First-principles data

| Crystal | Symmetry | Case | Functional | Remark | Result |
|---|---|---|---|---|---|
| MgNiTi2O6 | R3 | - | PET-OMat-S (machine-learned potential) | - | V/N 10.5 Å^3/atom |
| TiWSi4 | Amm2 | - | r²SCAN | - | density of states within about 0.2 eV of the Fermi energy 0.532 states/eV per atom |
| InCoO3 | Pm-3m | - | DFT-LDA | doubtful: it includes the strain energy of another functional's geometry | enthalpy of formation -1.23 eV/atom |
| MnV2As2O10 | Fdd2 | - | r²SCAN | - | magnetic moment per atom 0.47 μB per atom |
| CdZn3S3Se | R3m | +3% biaxial strain in the (0001) plane, other dimensions held | GGA-PBEsol | doubtful | one-third of the trace of the high-frequency dielectric tensor 6.649; static refractive index n(0) averaged over directions 2.579 |
| Mg3Zn5Te8 | Pm | - | HSE06@PBE | - | calculated VBM–CBM gap 2.20 eV |
| Ru2P (diruthenium phosphide) | Pnma | +0.5% biaxial strain in the (001) plane | GGA-PBE | - | calculated VBM–CBM gap 0.00 eV |
| CaTlInN2 | Cm | - | PET-OMat-S (machine-learned potential) | - | V/N 17.2 Å^3/atom |
| ordered Sn0.5Si0.5S2 | I-4 | - | GGA-PBEsol | - | bulk modulus K 19 GPa |
| Ag3Pt | Pm-3m | - | GGA-PBEsol | - | density of states within about 0.4 eV of the Fermi energy 0.341 states/eV per atom |
| Ba2TiPbO6 | Amm2 | - | GGA-PBEsol | - | maximum first-shell bond length around titanium 1.918 Å |
| CuPt | Pm-3m | - | GGA-PBE | - | density of states within about 0.2 eV of the Fermi energy 1.037 states/eV per atom; average Fermi velocity 3.099 10⁵ m/s; total energy with respect to the CuPt structure type 69.37 meV atom⁻¹ |
| MgCu2SnS4 | I-4 | -0.75% uniaxial strain along [001] | GGA-PBEsol | - | V/N 20.3 Å^3/atom |
| HfNbTi2O8 | Pmmm | - | r²SCAN | - | maximum first-shell bond length around oxygen 2.049 Å |
| ZrTi2SnS8 | - | sheet, +1% biaxial strain in its plane | PBEsol+SOC | - | E_vac − E_CBM 5.86 eV |
| ordered Si0.5Sn0.5 | P-6m2 | - | GGA-PBE | - | volumetric mass density 4.375 g cm⁻³; mean nearest-neighbour (NN) spacing 2.504 Å; lattice parameter a 4.273 Å; cell parameter along the c axis 7.049 Å; avg. NN distance at the Sn site (4 neighbors) 2.686 Å |